Computed values

MgGeP2(101) deposited on MgGeO3(110) by r²SCAN+rVV10 -> work of separation W_sep 0.926 J m⁻², shortest distance across the interface 1.99 Å, interface dipole (ID) 0.770 eV
SnSe2 on HfNBr by HSE06 with r²SCAN's spin-orbit shift -> calculated energy gap of the bottom layer 2.97 eV, calculated energy gap of the top layer 1.45 eV
SrTiO3(100) deposited on Cs2S3(010) by r²SCAN+rVV10 -> work of separation W_sep 0.683 J m⁻², shortest distance across the interface 2.68 Å, interface dipole (ID) 2.22 eV
NiGe(101) deposited on rhombohedral InSe(0001) by r²SCAN+rVV10 -> shortest distance across the interface 2.38 Å, interface dipole (ID) -0.0447 eV
YF3(101) deposited on NdNbO4(22-1) by r²SCAN+rVV10 -> work of separation W_sep 1.51 J m⁻², shortest distance across the interface 2.20 Å, interface dipole (ID) 0.187 eV
NiAl(111)/GaP(111)B contact, fit 3 by r²SCAN+rVV10 with HSE06 band edges (remark: this method failed a lab check: a barrier's change between two metals on one substrate) -> n-SBH 1.44 eV, p-SBH 0.772 eV
BaZr0.75Ti0.25O3/KTa0.75Nb0.25O3 heterojunction grown on PbSnO3(001) by a dielectric-dependent hybrid + spin-orbit coupling (remark: this method failed a lab check: barrier for electrons) -> ΔEc (second layer relative to the first layer) -0.671 eV
ScRh3(110) deposited on Zr5Ge3(10-10) by r²SCAN+rVV10 -> work of separation W_sep 5.05 J m⁻², shortest distance across the interface 2.44 Å, work function of the film minus that of the substrate 0.863 eV